Computed values

Crystal; Case; Theory; Remark; Result
a free-standing (001) film of 6 cation layers cut from monoclinic (P21/c) ZrO2; 2×1 cell, bare, doped with 2 Nd for Zr and 1 O vacancy per 54 Å² cell, dopants in the outermost cation layer; LDA on r²SCAN+rVV10 geometries; "not checked against measurements; includes a lasting rearrangement of the host"; "solution energy of Nd taking up hexagonal Nd2O3 and giving off monoclinic ZrO2 -0.485 eV per Nd; change in vacuum-level discontinuity on dopant incorporation (surface near the dopants minus remote surface) -1.80 eV"
O2* on Rh(111) bearing 2.5 pre-adsorbed N,N′-dimethylacetamidinate (Me-amd) ligands per nm²; 1.57 nm² cell, Me-amd: N,N'-dimethylacetamidinate; optB88-vdW//rev-vdW-DF2; the same calculation in rev-vdW-DF2 missed its lab check on clean surfaces; surface binding energy of the adsorbate, E_b (negative if bound) -2.06 eV
4H-silicon carbide; (N_C–H_i) defect complex, most stable geometry for each charge state; HSE; not checked against measurements; "relaxation volume ΔV_rel of the 0 charge state -0.2 Å3; dE_f/dε for biaxial strain in the (001) plane, tension positive, q = 0 29 meV/%; rate of change of the formation energy with uniaxial-stress tensile strain along [100], q = 0, lowest value over orientations 1 meV/%; rate of change of the formation energy with uniaxial-stress tensile strain along [100], q = 0, highest value over orientations 33 meV/%"
subsurface interstitial O under the stepped Ir(211) surface; 1.4 O atoms/nm², most stable site up to 2.15 Å deep; rev-vdW-DF2; -; "maximum displacement of the host atoms 0.54 Å; host-lattice distortion energy E_dist 1.96 eV"
F-43m AlP containing 7.6×10²⁰ cm⁻³ of S_P defects (3.12% of P sites); neutral dopants on a regular lattice, r2SCAN cell of the dopant-free crystal, SOC off; TASK on r²SCAN geometries; the same calculation in HSE06 missed its lab check; "Fermi energy E_F above the valence-band maximum (VBM) 2.838 eV; optical m* for n-type carriers 0.402 m_0; bare free-carrier plasmon energy 1.62 eV"
the aqueous cleavage of the Si-O bond of Si(OH)3-OSi(CH3)3 (a cluster model of a silylated oxide or low-k film) by acid hydrolysis with H3O⁺; 3 further explicit waters, etchant at 1 mol/L, associative path; LC-ωPBE-D3(BJ)/SMD//B3LYP-D4; "this method missed its lab check; in ωB97M-V/SMD it lies below a neighboring minimum, so is no barrier from that side; probably too high, as the hydronium must stay beside the bond"; G_rel of the 1st TS (Si–O formation with 2-fold H transfer, 25 °C, separated reactants as reference) 83.8 kJ mol⁻¹
Ti(HBr)NBr* → TiNBr* + HBr* on N/Ti-terminated TiN(100); -; rev-vdW-DF2; "this method missed its lab check; freeing the products takes more than this barrier; a reactant or product has no intact minimum"; activation energy from the adsorbed reactant 0.29 eV
Al(CH3)3* → Al(CH3)2* + CH3* on Al/Rh-terminated RhAl(110) with 15.8 Rh/nm² preadsorbed; periodic surface cell of 1.01 square nanometres; harmonic transition-state theory on r²SCAN+rVV10//rev-vdW-DF2; "the same calculation in rev-vdW-DF2 missed its lab check on clean surfaces' barriers; a bond is so stretched that an adsorbate may be little more than its pieces; an adsorbed state may be short-lived; it may split as it lands; only an estimate, as no saddle converged; further bonds break past the saddle"; "base-10 logarithm of the forward reaction rate constant in s⁻¹ at 200 °C 11.1; base-10 logarithm of the forward reaction rate constant in s⁻¹ at 300 °C 11.4; base-10 logarithm of the forward reaction rate constant in s⁻¹ at 400 °C 11.6"